Computed values

## In3La12Sn in P4/mmm
DFT (r2SCAN) results
density of states at the Fermi level: 1.18 per eV per atom

## Ag2AlGa3 in C2/m
DFT (r2SCAN) results
enthalpy of formation: 0.1 eV atom⁻¹

## Ag3Cl6F2Ir in C2/m
DFT (r2SCAN) results
4d orbital population per Ag atom (occupied states): 9.7
barycentre of the filled part of the Ag 4d band referenced to the Fermi energy: -2.32 eV
5d orbital population per Ir atom (occupied states): 7.2
barycentre of the filled part of the Ir 5d band referenced to the Fermi energy: -3.11 eV
3p orbital population per Cl atom (occupied states): 5.3
barycentre of the filled part of the Cl 3p band referenced to the Fermi energy: -3.09 eV

## GePd2Sn in P21/m
DFT (r2SCAN) results
imaginary dielectric function ε2 (interband only) at 0.5 eV: 52
imaginary dielectric function ε2 (interband only) at 0.75 eV: 35
imaginary dielectric function ε2 (interband only) at 1 eV: 31
imaginary dielectric function ε2 (interband only) at 1.25 eV: 28
imaginary dielectric function ε2 (interband only) at 1.5 eV: 26
imaginary dielectric function ε2 (interband only) at 2 eV: 22

## Ba2Ga3GeIn4 in P-4m2
DFT (r2SCAN) results
4p orbital population per Ge atom (occupied states): 2.9
barycentre of the filled part of the Ge 4p band referenced to the Fermi energy: -2.91 eV

## Ca3AgZn in P21/m
DFT (r2SCAN) results
imaginary dielectric function ε2 (interband only) at 3 eV: 2.6
imaginary dielectric function ε2 (interband only) at 5 eV: 2.9

## Au2CuMg in Fm-3m
DFT (r2SCAN) results
imaginary dielectric function ε2 (interband only) at 0.5 eV: 56
imaginary dielectric function ε2 (interband only) at 0.75 eV: 28
imaginary dielectric function ε2 (interband only) at 1 eV: 21
imaginary dielectric function ε2 (interband only) at 1.25 eV: 9.0
imaginary dielectric function ε2 (interband only) at 1.5 eV: 5.7
imaginary dielectric function ε2 (interband only) at 2 eV: 5.8

## CaSn2Se4 in Cmcm
r2SCAN+rVV10 results
plasma frequency: 1.77 eV
√⟨v_F²⟩: 3.59 ×10⁵ m/s
interconnect figure of merit ρλ: 61.4 ×10⁻¹⁶ Ω m²
min. plasma freq.: 0.92 eV
Drude plasma energy (maximum over directions): 2.52 eV
figure of merit ρλ along the optimal transport axis: 32.4 ×10⁻¹⁶ Ω m²

## scandium(III) telluride in P-1
r2SCAN+rVV10 results
convex hull distance ΔE_hull: 0.0 meV per atom
atomisation energy per atom: 4.63 eV atom⁻¹
mass per unit volume: 5.27 g/cc
DFT+SOC formation energy: -1.434 eV atom⁻¹
expt.: Sc2Te3 (hexagonal): density 5.29 g/cm³ (298 K); Sc2Te3 (phase not stated): cohesive energy 4.38 eV per atom (heats of formation)

## Sr3Sn2 in P43212
DFT (r2SCAN) results
bulk modulus B0: 32 GPa

## C15H10Br4N2 in P-1
hybrid DFT (HSE06) results
theoretical energy gap: 3.3 eV

## PSe2Te3Y6 in C2/m
r2SCAN+rVV10 results
barycentre of the filled part of the Te 5p band referenced to the Fermi energy: -4.15 eV
4p orbital population per Se atom (occupied states): 4.6
barycentre of the filled part of the Se 4p band referenced to the Fermi energy: -5.16 eV

## CsAlSi3O8 in P-1
DFT (r2SCAN) results
5p orbital population per Cs atom (occupied states): 5.9
occupied Cs 5p band center relative to the valence band maximum: -5.56 eV
3p orbital population per Al atom (occupied states): 0.7
occupied Al 3p band center relative to the valence band maximum: -3.40 eV
3p orbital population per Si atom (occupied states): 0.9
occupied Si 3p band center relative to the valence band maximum: -4.52 eV

## Cs3NaTe6U2 in C2/m
r2SCAN+rVV10 results
transport spin polarization: 100 %

## Ga4Ni2Zr in Pnma
DFT (r2SCAN) results
4d orbital population per Zr atom (occupied states): 3.2
barycentre of the filled part of the Zr 4d band referenced to the Fermi energy: -2.51 eV
3d orbital population per Ni atom (occupied states): 8.9
barycentre of the filled part of the Ni 3d band referenced to the Fermi energy: -2.22 eV
4s orbital population per Ga atom (occupied states): 1.1
barycentre of the filled part of the Ga 4s band referenced to the Fermi energy: -6.94 eV

## Bi2Cs2In in C2/m
r2SCAN+rVV10 results
small-sphere absorption in water over the 400–700 nm range: 12 μm²/μm³
small-sphere absorption in water over the 700–1350 nm range: 3.8 μm²/μm³